First-principles data

Q: What does AM05 give for the hafnium tantalum gallium carbide HfTaGaC (No. 164)?
A: The density of states within about 0.2 eV of the Fermi energy is 0.279 states/eV per atom.

Q: What does LAK give for the scandium tantalum phosphide ScTaP₂ (No. 166) (at the lattice parameters of ScZrP₂)?
A: The density of states within about 0.2 eV of the Fermi energy is 0.400 states/eV per atom and the Fermi-surface average of vF is 5.098 10⁵ m/s.